Computed values

r²SCAN+D4 predicts that Ca2CdZn2Te5 (I-4m2) has a m_e* of 0.19 m0.
r²SCAN+D3(BJ) gives K2ScInO4 (P2/m) a m_e* of 0.39 m0.
DFT (r2SCAN) predicts that AlAsO4 (aluminum orthoarsenate) (P2/c) has a m_e* of 0.38 m0.
MVS predicts that KLaO2 (P6_3/mmc) has a m_e* of 0.99 m0.
DFT (r2SCAN) predicts that Sr2SiO4 (distrontium silicate) (P2_1/m) has a m_e* of 0.46 m0.
DFT (r2SCAN) predicts that Ca2TiSnO6 (Fm-3m) (remark: doubtful) has a m_e* of 2.30 m0.
TASK gives LuScO2S (P4mm) a m_e* of 0.92 m0.
HLE16 gives RbCsZn2AsP (C2/m) a m_e* of 0.14 m0.
HISS gives Mg2HgZnSeTe3 (Cm) a m_e* of 0.13 m0.
r²SCAN+D3(BJ) predicts that Ag2HfCl6 (P-31m) (remark: doubtful) has a m_e* of 0.99 m0.
DFT (r2SCAN) predicts that Cs6Au2IBr3 (C2) has a m_e* of 0.66 m0.
DFT (PBEsol) gives Mg2Cd2HgSe5 (Imm2) a m_e* of 0.10 m0.